First-principles data

Calculations on K3MoO7P [C2/m] with r2SCAN yield a mean force-constant self-term for K of 43 N/m, a mean force-constant self-term for Mo of 856 N/m, a mean force-constant self-term for P of 1000 N/m and a mean force-constant self-term for O of 294 N/m.

Calculations on cotunnite-type SrH2 with HSE06 yield a clamped-ion dielectric permittivity ε(∞) of 3.77, a refractive index (RI) of 1.94, a birefringence of 0.034, a R (below Eg) of 0.102 and an αel of 5.10 Å³ per formula unit.

With r2SCAN, we obtain for Na2CS3 [C2/c] a vibrational free energy F_vib at T = 50 K of 50 meV atom⁻¹, a vibrational free energy F_vib at T = 100 K of 46 meV atom⁻¹, a vibrational free energy F_vib at T = 200 K of 28 meV atom⁻¹, a vibrational free energy F_vib at T = 298 K of 0.0 meV atom⁻¹, a vibrational free energy F_vib at T = 600 K of -123 meV atom⁻¹ and a vibrational free energy F_vib at T = 1000 K of -342 meV atom⁻¹.

With r2SCAN + SOC, we obtain for Ca2MgSb2 [Cmc21] (remark: The undoped crystal's own electrons and holes change the coefficient by 10 μV/K or more up to 10¹⁸ per cm³ at 900 K, and the second set's often at heavier doping and lower temperature too. Those values hang on the gap, and on giving electrons and holes the same relaxation time. r2SCAN usually makes a gap too narrow. HSE06 gives these bands a gap of 0.85 eV) a number density of carriers of each sign without doping at 600 K of 2.6e+16 cm⁻³ and a number density of carriers of each sign without doping at 900 K of 5e+17 cm⁻³.